Simulation summary

[PBEsol] Pd2Ni, film with its surfaces parallel to the (001) planes, about 12 Å thick ({110} on the underlying cubic axes): N(E) within ~0.2 eV of EF = 1.688 states/eV per atom, spin polarization near EF = -73.99 %, maximum local spin moment = 0.943 μ_B
[HSE12s] La3Pt2Ge4 (010) in C2/m, 8.7 Å film: computed Eg = 0.00 eV
[OFR2] rock-salt titanium nitride: N(E) within ~0.4 eV of EF = 0.409 states/eV per atom
[HSE06] SrZn3 (100) in Pmmn, 4.3 Å film (remark: doubtful): N(E) within ~0.2 eV of EF = 0.523 states/eV per atom
[r2SCAN] Ta5NbMo6 (001) in Immm, 13.5 Å film: N(E) within ~0.2 eV of EF = 0.797 states/eV per atom
[HISS] NiHfAs2 in P4/nmm, (100) surface, 9.5 Å film: N(E) within ~0.2 eV of EF = 0.323 states/eV per atom
[PBEsol] TiTaSi (100) in P4/nmm, 10.7 Å film: electron work function = 4.13 eV
[PBEsol] LaRh2P2 in I4/mmm: formation energy from the elements = -1.21 eV atom⁻¹